compound & system & theory & remark & result \\
\hline
reaction Mo(cyclo[CCHCHCHCH])(Cp)* → Mo(Cp)* + cyclo[CCHCHCHCH]* on Mo(321) & - & RPBE//rev-vdW-DF2 & - & transition-state energy relative to the adsorbed reactant 0.26 eV \\
reaction Ru(chd)(CO)3* → Ru(chd)(CO)2* + CO* on Ru(0001) precovered with 7.5 O per nm² & 1.59 nm² cell, chd: 1,3-cyclohexadiene & rev-vdW-DF2 & this method missed its lab check on clean surfaces' barriers & transition-state energy relative to the adsorbed reactant 0.42 eV; apparent activation energy relative to the gas-phase reactant -2.19 eV; transition-state destabilisation relative to the clean surface, both energies referenced to the gas (positive = less stable) 1.34 eV \\